Calculated properties

At the GLLB-SC level, Ba3ZrTi2O9 in Pmm2 (at 8 GPa) (remark: doubtful) shows a hole mass (harmonic mean over directions) of 1.459 m_e. At the PBEsol level, ordered In0.125Al0.875N in Cm shows a hole mass (harmonic mean over directions) of 0.945 m_e. According to r²SCAN, Ga6Al2P7As in P3m1 ((0001) in-plane biaxial strain of +2.25%, no out-of-plane cell relaxation) has a hole mass (harmonic mean over directions) of 0.320 m_e, an energy relative to the unstrained cell of 13.34 meV/atom and a mean in-plane stress, positive in tension of 4.475 GPa. According to r²SCAN, HfZrGe2O8 in Amm2 (remark: doubtful) has a hole mass (harmonic mean over directions) of 1.630 m_e. At the PBE+U level, MgMnSe2 in P-4m2 (remark: doubtful) shows a hole mass (harmonic mean over directions) of 0.619 m_e. At the PBE level, ordered Sr0.5Ca0.5O in Pnma shows a hole mass (harmonic mean over directions) of 1.311 m_e. At the vdW-DF2 level, LaLuO3 in R-3c shows a hole mass (harmonic mean over directions) of 0.899 m_e. At the LDA level, ordered Ge0.5Si0.5O2 in P21 shows a hole mass (harmonic mean over directions) of 2.463 m_e. At the r²SCAN level, chalcopyrite AgInS2 (-2% equibiaxial strain in (110)) shows a hole mass (harmonic mean over directions) of 0.377 m_e, an energy relative to the unstrained cell of 4.902 meV/atom and a mean in-plane stress, positive in tension of -1.582 GPa. At the PBE level, K5CuS3 in P-62m (remark: doubtful) shows a hole mass (harmonic mean over directions) of 5.235 m_e. At the PBE level, In2ScAlO6 in Cm (uniaxially strained by -3% along [100]) shows a hole mass (harmonic mean over directions) of 2.507 m_e, an energy relative to the unstrained cell of 2.964 meV/atom and a uniaxial stress, positive in tension of -2.590 GPa. At the PBEsol level, an atomically thin sheet of PtTe2 (uniaxially strained by +0.75% along a shortest lattice vector) shows a hole mass (harmonic mean over directions) of 0.471 m_e, an energy relative to the unstrained cell of 0.481 meV/atom and a uniaxial stress, positive in tension of 0.476 N/m. According to optB88-vdW, MgCdZn2O4 in Pm has a hole mass (harmonic mean over directions) of 0.595 m_e. At the GFN1-xTB (tight binding) level, ordered Ge0.5Si2.5N4 in Pm ((001) in-plane biaxial strain of -3.6%, no out-of-plane cell relaxation) shows a hole mass (harmonic mean over directions) of 1.975 m_e, an energy relative to the unstrained cell of 42.91 meV/atom and a mean in-plane stress, positive in tension of -17.66 GPa. According to rev-vdW-DF2, MoWSSe3 in P3m1 (uniaxially strained by -1.5% along [0001]) has a hole mass (harmonic mean over directions) of 0.850 m_e, an energy relative to the unstrained cell of 0.906 meV/atom and a uniaxial stress, positive in tension of -0.857 GPa. At the PBEsol level, MgZn4S4Se in R3m shows a hole mass (harmonic mean over directions) of 0.401 m_e. At the PBE level, beta-quartz GeO2 in P6222 (remark: doubtful) shows a hole mass (harmonic mean over directions) of 3.593 m_e. At the PBE+D3(BJ) level, MoSSe in P-6m2 ((0001) in-plane biaxial strain of -2.25%, no out-of-plane cell relaxation) shows a hole mass (harmonic mean over directions) of 0.907 m_e, an energy relative to the unstrained cell of 16.32 meV/atom and a mean in-plane stress, positive in tension of -6.325 GPa. At the revPBE level, BaSrTi2O6 in P4/mmm (-1.2% equibiaxial strain in (100)) (remark: doubtful) shows a hole mass (harmonic mean over directions) of 1.191 m_e. According to r²SCAN, AlBN2 in R3m (-2% equibiaxial strain in (0001)) (remark: doubtful) has a hole mass (harmonic mean over directions) of 0.705 m_e. At the PBE+D3(BJ) level, Ge3Si3N8 in Pm shows a hole mass (harmonic mean over directions) of 1.196 m_e. According to r²SCAN+rVV10, ordered Cd0.2Mg0.8O in I-4m2 (remark: doubtful) has a hole mass (harmonic mean over directions) of 1.611 m_e. At the LDA level, ordered Ba0.75Sr0.25Te in Pm-3m (+2% strain along [110], no Poisson relaxation) shows a hole mass (harmonic mean over directions) of 0.327 m_e, an energy relative to the unstrained cell of 3.119 meV/atom and a uniaxial stress, positive in tension of 1.229 GPa. According to vdW-DF-C09, CdZnSe2 in P63mc (-1.5% biaxial strain in the (0001) plane) has a hole mass (harmonic mean over directions) of 0.222 m_e.